According to r²SCAN+rVV10, a single S adatom on bare wurtzite ZnO(10-10) has a nearest Zn neighbor distance in the transition-state geometry of the most favorable hop of 2.26 angstrom, a z$_{TS}$ − z$_{top}$(clean) for the lowest-barrier hop of 1.59 angstrom, a Bader partial charge at the lowest-barrier hop's transition state of -0.22 e and a magnitude of the adatom's Hirshfeld magnetic moment (spin only) at the easiest hop's transition state of 1.32 μ_B.